Simulation summary

r2SCAN+SOC predicts that Y3Sc2 (R-3m) (remark: doubtful: it includes the strain energy of another functional's geometry) has a formation energy from the elements of 0.1 eV atom⁻¹.
BEEF-vdW predicts that Ti2Co3Ni4Al5 (P4mm) has a formation energy from the elements of -0.6 eV atom⁻¹.
DFT (PBEsol) gives Hg2Mg3Se3Te2 (Cm) a formation energy from the elements of -0.7 eV atom⁻¹.
rSCAN gives hexagonal Mg₉Si₅ (P6₃/m, #176) (remark: doubtful: it includes the strain energy of another functional's geometry) a formation energy from the elements of -0.1 eV atom⁻¹.